Calculated properties

crystal	system	method	remark	result
SiF₄ on Mo(111)	-	r2SCAN+rVV10//rev-vdW-DF2	the same calculation in rev-vdW-DF2 missed its lab check	ΔE_ads (negative for stable adsorption) -0.49 eV; formation energy taking HF(g), SiH₄(g) and H₂(g) as reference states -6.03 eV
AlCl3 adsorbed on fluorinated anatase TiO2(001), with 4.7 terminal F per nm²	coverage 0.78 per nm², intact	RPBE-D3//r2SCAN+rVV10	not checked against measurements; the real surface's reconstruction is left out; counts from the monomer, though the vapour can be largely dimers	binding energy to the surface (negative if bound) -0.95 eV
CH₃CHNCH₃ on Al/Ni-terminated NiAl(110)	-	rev-vdW-DF2	this method missed its lab check	ΔE_ads (negative for stable adsorption) -0.98 eV; formation energy taking CH₄(g), NH₃(g) and H₂(g) as reference states 2.48 eV
NH₃(ads) on the mixed Ni–Si termination of NiSi(010) (unit cell edges b < a < c)	-	r2SCAN+rVV10//rev-vdW-DF2	the same calculation in rev-vdW-DF2 missed its lab check	ΔE_ads (negative for stable adsorption) -1.31 eV
tricarbonyl(2,3-dimethylbutadiene)ruthenium adsorbed on amorphous Si2N2O with 1.7 NH2, 3.4 OH and 3.4 NH per nm²	coverage 0.85 per nm², intact	r2SCAN+rVV10	not checked against measurements; one small patch, and a learned potential made the glass; the surface is metastable, as it has a lower form	binding energy to the surface (negative if bound) -0.84 eV
SiMe3(OMe) adsorbed on amorphous Si3N4 with 4.3 NH2 and 4.3 NH per nm²	coverage 0.86 per nm², intact	RPA@PBEsol//r2SCAN+rVV10	not checked against measurements; one small patch, and a learned potential made the glass; the surface is metastable, as it has a lower form	binding energy to the surface (negative if bound) -0.48 eV
MgCp2 adsorbed on fluorinated β-Ga2O3(010), with 2.9 terminal F and 8.7 bridging F per nm²	coverage 0.73 per nm², intact	HSE06-D3//r2SCAN+rVV10	not checked against measurements; partly dissociated, with a bond stretched by over 18%; the surface is metastable, as it has a lower form; a bond of the surface opens	binding energy to the surface (negative if bound) -3.32 eV
BuSH adsorbed on Si(111), with one H on each top Si atom	coverage 0.87 per nm², intact	RPBE-D3//r2SCAN+rVV10	not checked against measurements	binding energy to the surface (negative if bound) -0.36 eV
atomic Br adsorbed on Ru(0001), with a quarter layer of O in hcp hollows (2×2)	coverage 0.99 per nm²	RPBE	not checked against measurements	binding energy to the surface (negative if bound) -2.55 eV; adsorption energy relative to ½ Br₂ -1.43 eV
EtOH adsorbed on bare Si0.5Ge0.5(100), with buckled dimers (p(2×2))	coverage 0.82 per nm², intact	ωB97M-V//r2SCAN+rVV10	the same calculation in r2SCAN+rVV10 missed its lab check; one random arrangement of the alloy	binding energy to the surface (negative if bound) -1.42 eV
cyclo[CH₂CH₂CH₂CHCH](ads) on Ir(111)	-	r2SCAN+rVV10//rev-vdW-DF2	the same calculation in rev-vdW-DF2 missed its lab check	ΔE_ads (negative for stable adsorption) -1.84 eV; energy of formation from CH₄(g) and H₂(g) 3.59 eV
GaN(10-10) with one NH₂ on each top Ga and one H on each top N, with adsorbed H₂S	coverage 1.01 per nm², intact	RPBE-D3//r2SCAN+rVV10	not checked against measurements	binding energy to the surface (negative if bound) -0.41 eV
CO-precovered (3.6 nm⁻²), Si-terminated CoSi₂(111) with adsorbed Co(CO)₃(NO)	1.12 nm² cell	r2SCAN+rVV10//rev-vdW-DF2	the same calculation in rev-vdW-DF2 missed its lab check on clean surfaces	ΔE_ads (negative for stable adsorption) -0.51 eV; adsorption energy relative to that on the clean surface (positive = destabilized) -0.05 eV
Si-terminated TiSi(210) (lattice constants b < c < a) with adsorbed SiCl₂	-	rev-vdW-DF2	this method missed its lab check	ΔE_ads (negative for stable adsorption) -2.48 eV; formation energy taking HCl(g), SiH₄(g) and H₂(g) as reference states -2.67 eV
HCl adsorbate on Cl-modified α-cristobalite SiO₂(101) (Cl: 4.9 nm⁻²)	coverage 0.61 per nm², intact	RPBE-D3//r2SCAN+rVV10	not checked against measurements	binding energy to the surface (negative if bound) -0.14 eV
Al(N(CH3)2)2Cl adsorbed on Al/Sc-terminated Al3Sc(111)	-	RPBE//rev-vdW-DF2	the same calculation in rev-vdW-DF2 missed its lab check	ΔE_ads (negative for stable adsorption) -0.58 eV; formation energy (reference states: Al(s), CH₄(g), NH₃(g), HCl(g), H₂(g)) 2.61 eV
PH₃ adsorbate on non-crystalline InGaZnO₄ with an areal density of 6.9 OH groups per nm²	coverage 0.86 per nm², intact	r2SCAN+rVV10	not checked against measurements; one small patch, and a learned potential made the glass; the surface is metastable, as it has a lower form	binding energy to the surface (negative if bound) -0.50 eV
CF₃ adsorbate on a substrate-free MoS₂ monolayer	coverage 0.72 per nm², intact	rev-vdW-DF2//r2SCAN+rVV10	not checked against measurements	binding energy to the surface (negative if bound) -0.22 eV
SiF2 adsorbed on Si-terminated PtSi(011) (axes b < a < c)	-	RPBE//rev-vdW-DF2	the same calculation in rev-vdW-DF2 missed its lab check	ΔE_ads (negative for stable adsorption) -1.45 eV; formation energy taking HF(g), SiH₄(g) and H₂(g) as reference states -2.34 eV
(benzene)(1,3-cyclohexadiene)ruthenium adsorbed on bare monoclinic WO3(001)	coverage 0.92 per nm², intact	HSE06-D3//r2SCAN+rVV10	not checked against measurements; its spin isn't that in which it was relaxed; the program warned about an electronic state; the gap nearly closes, so it's sensitive to the cell and method	binding energy to the surface (negative if bound) -1.38 eV
CF₂ on hydroxylated monoclinic ZrO₂(-111) with 4.5 bridging OH per nm²	coverage 0.75 per nm², intact	r2SCAN+rVV10	not checked against measurements; at best metastable, as a reacted form is lower in r2SCAN+rVV10	binding energy to the surface (negative if bound) -1.80 eV
CH3 adsorbed on Al-terminated θ-CuAl2(001) precovered with 8.2 CH3 per nm²	1.46 nm² cell	optB88-vdW//rev-vdW-DF2	the same calculation in rev-vdW-DF2 missed its lab check on clean surfaces; the surface itself rearranges; the layer rearranges into a higher form than its reference, and a lower one may exist	ΔE_ads (negative for stable adsorption) -1.29 eV; adsorption energy relative to that on the clean surface (positive = destabilized) 1.00 eV
NH3 adsorbed on 4H-SiC(0001), with one H on each top Si atom	coverage 1.02 per nm², intact	rev-vdW-DF2//r2SCAN+rVV10	not checked against measurements	binding energy to the surface (negative if bound) -0.10 eV
HCHO on clean TiN(100)	coverage 0.86 per nm², intact	vdW-DF2	the same calculation in r2SCAN+rVV10 missed its lab check	binding energy to the surface (negative if bound) -1.30 eV
SiMe2(NMe2)2 adsorbed on hydroxylated monoclinic HfO2(-111), with 2.3 terminal OH and 2.3 bridging OH per nm²	coverage 0.76 per nm², intact	ωB97M-V//r2SCAN+rVV10	not checked against measurements	binding energy to the surface (negative if bound) -1.49 eV
hexafluoroacetylacetone (enol) adsorbed on bare W(110)	coverage 0.88 per nm², intact	r2SCAN+rVV10	this method missed its lab check	binding energy to the surface (negative if bound) -3.76 eV
cyclo[C(CH3)(SiH3)CHCHCHCH] adsorbed on Sc/Si-terminated ScSi(010) (axes c < a < b)	-	rev-vdW-DF2	this method missed its lab check; the program warned about an electronic state	ΔE_ads (negative for stable adsorption) -2.10 eV; formation energy taking CH₄(g), SiH₄(g) and H₂(g) as reference states 4.50 eV
In(NMe2)3 adsorbed on hydroxylated bixbyite In2O3(111), with 3.4 bridging OH per nm²	coverage 0.56 per nm², intact	RPBE-D3//r2SCAN+rVV10	not checked against measurements; counts from the monomer, though the vapour can be largely dimers; at best metastable, as a reacted form is lower in r2SCAN+rVV10; a bond of the surface opens	binding energy to the surface (negative if bound) -2.41 eV
HF/Pt(111), clean surface	coverage 0.94 per nm², intact	vdW-DF2	the same calculation in r2SCAN+rVV10 missed its lab check	binding energy to the surface (negative if bound) -0.16 eV
TiCl₄ on Cl-covered, Si-terminated TiSi₂(111) (C54 phase, Cl coverage 5.9 nm⁻²)	1.36 nm² cell	optB88-vdW//rev-vdW-DF2	the same calculation in rev-vdW-DF2 missed its lab check on clean surfaces; the surface itself rearranges; the layer rearranges into a higher form than its reference, and a lower one may exist	ΔE_ads (negative for stable adsorption) -0.73 eV; adsorption energy relative to that on the clean surface (positive = destabilized) 0.06 eV
atomic Br adsorbed on Si-terminated Mo5Si3(110)	-	rev-vdW-DF2	this method missed its lab check	ΔE_ads (negative for stable adsorption) -3.48 eV; energy of formation from HBr(g) and H₂(g) -1.79 eV
TaF₅ adspecies on the Al termination of Al₃Ta(110)	-	rev-vdW-DF2	this method missed its lab check	ΔE_ads (negative for stable adsorption) -2.21 eV; formation energy relative to Ta(s), HF(g) and H₂(g) -7.53 eV